Calculated properties

InGaZnO4 (amorphous), In atom (bonded to 6 O; 3.94 Å from the defect) at an O vacancy holding one H (charge +1; as H on metal; the missing O was bonded to 1 In and 3 Zn; nearest metals Zn at 1.9 Å, Zn at 2.0 Å, In at 2.0 Å, Zn at 2.8 Å and Zn at 3.3 Å) by r2SCAN (remark: such values missed their lab check, which had only other elements; a learned potential made the glass; includes a lasting rearrangement of the glass) -> C_Q(¹¹⁵In) -102 MHz, asymmetry η_Q of the quadrupole coupling tensor 0.86